Q: What does r2SCAN+rVV10//rev-vdW-DF2 give for the reaction Si2H6* → SiH3SiH2* + H* on Ru/Si-terminated CsCl-type RuSi(110) precovered with 7.2 Cl per nm² (0.97 nm² cell) (remark: the same calculation in rev-vdW-DF2 missed its lab check on clean surfaces' barriers; the surface itself rearranges; the layer rearranges into a higher form than its reference, and a lower one may exist)?
A: The energy barrier for the surface reaction from the adsorbed initial state is 0.86 eV and the TS energy shift, covered minus clean surface, gas-referenced is 1.53 eV.

Q: What does RPBE//rev-vdW-DF2 give for MoOCl4* dissociation to MoCl4* + O* on Al/Mo(321) with 5.4 Al atoms/nm² (surface cell area 1.11 nm²)?
A: The TS energy vs. gas-phase reactant is -2.72 eV.

Task: estimate the PBEsol ΔSCF on r2SCAN+rVV10 geometries result for a Si atom (bonded to H and 2 Cl, and to 3 Ru of the surface) of intact adsorbed SiCl2 on ruthenium (0001) bearing a complete H adlayer in the fcc positions (areal coverage of 0.99 per square nanometer) (remark: not checked against measurements; a bond of the surface opens).
Answer: Si 2p3/2 BE shift from Si with 2 bonded Cl neighbors in SiCl2 vapor (WF of the adsorbate-free surface added) -3.28 eV

Q: What does hybrid DFT (HSE06) give for interstitial C near the interface of SiO2 on the polar faces of 4H-SiC (model 3) (0.6 Å into the amorphous SiO2 from interface 2, the C face, (000-1), of 4H-SiC against SiO2, bonded to 1 C + 1 O at charge +2, bonded to 1 C + 1 H + 2 Si at charge -2, Fermi level at the VBM of 4H-SiC, against graphite) (remark: one site in one model; includes a wider rearrangement of the stack; not checked against measurements)?
A: The formation energy (q = 0) is 2.91 eV.

Task: estimate the RPBE result for O diffusion along the coincidence interface of Ir(111) with bcc Ta(110) (6:5 lattice match, 19.5° rotation, strains of 0.8% and -1.3% in Ta) (remark: the same calculation in r2SCAN missed its lab check; an idealized interface; the defect probably lies lower away from the interface).
Answer: interstitial O E_m ∥ [-101] 0.05 eV and interstitial O E_m ∥ [1-21] 3.43 eV

Task: estimate the LDA on PBEsol geometries result for randomly distributed Si vacancies in pentatitanium trisilicide (No. 193) (17% Si-site defects, equivalent to 6.2 in every 100 lattice sites, spins initialized ferromagnetically) (remark: relaxed without spin).
Answer: N(E_F) 0.87 states/(eV atom)

Q: What does rev-vdW-DF2 give for additional I adatom on Co/Si-terminated CoSi(100) already covered with 5.1 I per nm² (surface cell area 1.17 nm²) (remark: the layer rearranges into a higher form than its reference, and a lower one may exist; the search may have missed a lower arrangement of the layer)?
A: The sum of net atomic Bader charges over the adsorbate is -0.22 e, the ΔΦ (after minus before adsorption) is -0.11 eV and the top harmonic vibrational frequency of the adsorbed species is 124 cm^-1.

Task: estimate the result of a mean-field microkinetic model on rev-vdW-DF2 (worse than guessing on published processes) for thermal ALD-Ir on Ir(211) (precursor: Ir(MeCp)(chd), reactant: O3) (doses: 10 Pa for 2 s then 100 Pa for 10 s, with 5 s purges, chd: 1,3-cyclohexadiene) (remark: this model missed its lab check; every site acts as a step edge in the model; the precursor already loosens a ligand as it lands; the model has no sink for the precursor's carbon, so any that stays limits growth; crowding rests on a rough rule; saturation is unsure, as dense layers rebuild the surface; no growth of Ir, with solid IrO2 favoured; that may be false, as this functional puts deposition too far uphill).
Answer: net GPC (Ir, 100 °C) 0.0083 atoms/nm²

Q: What does harmonic transition-state theory on r2SCAN+rVV10//rev-vdW-DF2 give for the step in which adsorbed cyclo[CH2CH2CH2CH2CH] gives up H to the Al/Cu-terminated η2-CuAl(001) surface (axes b < c < a), leaving cyclo[CH2CH2CH2CHCH]* (remark: the same calculation in rev-vdW-DF2 missed its lab check on barriers)?
A: The log10 of the rate constant of the forward reaction in s⁻¹ at 200 °C is 1.5, the log10 of the rate constant of the forward reaction in s⁻¹ at 300 °C is 3.5, the log10 of the rate constant of the forward reaction in s⁻¹ at 400 °C is 5.0 and the log10 of the reverse rate coefficient in s⁻¹ per surface site at 300 °C, for unit coverages of the reacting species is 5.3.

Q: What does DFT (r2SCAN) give for GaP (F-43m) with Se replacing 1.56% of the P atoms (3.9×10²⁰ cm⁻³) (regularly spaced neutral dopants, constrained to the pristine r2SCAN cell) (remark: not checked against measurements)?
A: The shift of the Fermi level relative to the conduction band edge due to spin-orbit coupling (rigid-band undoped host, same electron count) is 0.000 eV.

Q: What does DFT (r2SCAN) give for GaAs (F-43m) with Ca replacing 3.12% of the Ga atoms (6.9×10²⁰ cm⁻³) (regularly spaced neutral dopants, constrained to the pristine r2SCAN cell) (remark: not checked against measurements)?
A: The calculated strain-only band gap change ΔE_g on doping is -0.122 eV.

Task: estimate the LAK on r2SCAN geometries result for an O atom (bonded to 1 Ga and 2 Zn; 2.81 Å from the defect) at interstitial H (charge -1; as H on metal; nearest metals Zn at 1.7 Å, Zn at 1.7 Å, Zn at 2.6 Å, Ga at 2.7 Å and Zn at 2.7 Å) in amorphous gallium-zinc oxide (1:2 Ga:Zn) (remark: such values missed their lab check; a learned potential made the glass; usually not the lowest form at this charge).
Answer: ¹⁷O quadrupole coupling constant (C_Q) 5.07 MHz

Task: estimate the r2SCAN on HSE06 geometries result for vanadium (V, which isn't a vacancy) on Ge's site in diamond-cubic Ge (Fd-3m) (at the measured lattice, charge -1, spin 1, about Td symmetry).
Answer: combined contribution of all germanium atoms to the net spin magnetisation -0.20 electrons and combined contribution of all vanadium atoms to the net spin magnetisation 2.20 electrons

Q: What does PBEsol on r2SCAN geometries give for an extra Fe atom in hydrogenated amorphous silicon nitride (SiN:H) with 20% H (charge +1, Fermi level at mid-gap, mean over cells' lowest sites) (remark: not checked against measurements; the glass is a bond-switching model; the glass settled further in some cells)?
A: The solution energy referenced to bulk Fe is 2.54 eV and the solution energy relative to a free Fe atom is -3.12 eV.

Task: estimate the HSE06-D3//r2SCAN+rVV10 result for acetylacetone (enol) adsorbed on AlN(0001), with three F for every four top Al atoms (non-dissociative adsorption, θ = 1.00 nm⁻²) (remark: not checked against measurements; the slab has an unscreened polarization field; a bond of the surface opens).
Answer: adsorption energy E_ads (negative = exothermic) -4.04 eV

Q: What does DFT (r2SCAN) give for a Ga atom (bonded to 4 O; 3.07 Å from the defect) (the higher in shift of 2 such) at an O vacancy (charge +2; the missing O was bonded to 2 Ga and 1 Zn; nearest metals Ga at 1.8 Å, Zn at 2.3 Å, Ga at 2.4 Å, Ga at 3.1 Å and Ga at 3.1 Å) in amorphous gallium-zinc oxide (2:1 Ga:Zn) (remark: not checked against measurements; a learned potential made the glass; without the cell's charged background, about 0.2 eV higher per unit of positive charge; with the core hole its sign may differ)?
A: The initial-state gallium 1s core-electron binding energy minus its mean value in the film without defects is 0.29 eV and the Ga 1s binding energy shift in the initial-state approximation, relative to the same atom without the defect is 0.22 eV.

Q: What does DFT (r2SCAN) give for Ca incorporated on the B sublattice (CaB) in boron nitride (No. 216)?
A: The Bader charge on Ca for defect charge state q = -1 is 1.28 e.

Task: estimate the harmonic transition-state theory on rev-vdW-DF2 result for the reaction Ni(CO)4* → Ni(CO)3* + CO* on Ni-terminated δ-Ni2Si(100) (axes b < a < c) precovered with 7.6 H per nm² (surface cell area 1.05 nm²) (remark: this method missed its lab check on clean surfaces' barriers; the barrier may be too high, as the path starts above the reactants' lowest state; the layer rearranges into a higher form than its reference, and a lower one may exist; may be too fast, as any rise to the separated fragments isn't counted).
Answer: log10(s_r) at 300 °C, with s_r the reactive sticking coefficient without blocking by the layer 0.0

Q: What does DD-PBE0 on HSE06 geometries give for B incorporated on the C sublattice paired with P incorporated on the Si sublattice (BC–PSi) in 4H-silicon carbide (4H polytype, charge +1, spin 1/2, on the quasi-cubic site of C and the quasi-cubic site of Si, about C1 symmetry, nucleus: C with 4 Si at 1.89 to 1.91 Å, 3.07 Å from the atom with the most spin, mean of 2 alike)?
A: The A_iso(¹³C) is 12.6 MHz, the dipolar ¹³C hyperfine coupling constant T (A∥ = a_iso + 2T) is 11.0 MHz and the spin-up minus spin-down electron count in the atom's Voronoi cell is 0.100 electrons.

Task: estimate the rev-vdW-DF2 result for the ZrSSe/ZrS2 heterobilayer (ZrSSe on top, ordered Se-Zr-S from the bottom) at the midpoint between the AbC AcB and AbC BaC stackings (stacking order: bottom → top, anions: uppercase, in-plane lattices: strained to match) (remark: not checked against measurements; sensitive to the choice of valence shells).
Answer: total energy relative to the AbC AcB stacking 13.99 meV per unit cell and d_int (distance between the layers' facing atomic planes) 3.117 Å

Task: estimate the B2GP-PLYP-D3(BJ)//ωB97X-D3(BJ) result for the gas-phase ion-pair formation e⁻ + Pd(OH)(hfac) → Pd(OH)⁺ + hfac⁻ + e⁻ (hfac: hexafluoroacetylacetonato) (remark: not checked against measurements).
Answer: thermochemical threshold at 0 K 8.20 eV

Q: What does B3LYP-D4/C-PCM give for the second transition state in the aqueous cleavage of the Si-O bond of Si(CH3)F2-OSiH3 (a cluster model of a low-k organosilicate) by HF2⁻ (3 further explicit waters, etchant at 1 mol/L, associative path; at this point: H transfer) (remark: the vibrations don't confirm a saddle)?
A: The length of the Si–O bond to the leaving group is 1.877 Å and the absolute value of the imaginary frequency is 28 cm^-1.

Q: What does DD-PBE0 on HSE06 geometries give for substitutional Sn paired with Ni in an interstitial position (Sn(Si)–Ni(i)) in diamond cubic silicon (charge +1, spin 1/2, about Cs symmetry, nucleus: Ni with 5 Si at 2.26 to 2.38 Å and 1 Sn at 2.52 Å, part of the defect and with the most spin) (remark: transition-metal guests' couplings missed their lab check; sensitive to the k-mesh; much of the isotropic part may be the PAW potential's error; the orbital term is left out, and may be large)?
A: The isotropic ⁶¹Ni hyperfine interaction is 22.0 MHz.

Q: What does DFT (r2SCAN) give for an O atom (bonded to 4 In; 3.37 Å from the defect) at an O vacancy (charge +2; the missing O was bonded to 3 In; nearest metals In at 2.3 Å, In at 2.4 Å, In at 2.5 Å, Zn at 3.2 Å and In at 3.4 Å) in amorphous oxide with a metal composition of In:Ga:Zn = 2:1:2 (remark: such values missed their lab check; a learned potential made the glass; includes a lasting rearrangement of the glass)?
A: The ¹⁷O quadrupole coupling constant (C_Q) is -2.17 MHz and the asymmetry parameter of the nuclear quadrupole interaction is 0.65.